Simulation summary

Sr3Hf3HO8 (I4) (far pair) was studied in DFT (r2SCAN), where its d_min(H–H) equals 5.787 angstrom.